Simulation summary

The band of the O-H stretch of weakly hydrogen-bonded OH bonded to Hf and Si (one mode per cell) at the reacting site after the step O-HfI3* + H2S → O-HfI2(SH)* + HI (earlier: HfI4 binds at O-H and loses I as HI) on hydroxylated (101) face of α-cristobalite SiO$_2$ with 4.9 OH nm⁻² present as single silanols (1.6 nm² surface cell) was studied in r2SCAN+rVV10 (remark: the product may have lower forms), where its avg. bond length (stretching bonds) equals 0.975 Å, its Cartesian interatomic force constant along the bond equals 44.2 eV/Å² and its H···O hydrogen-bond length equals 2.38 Å.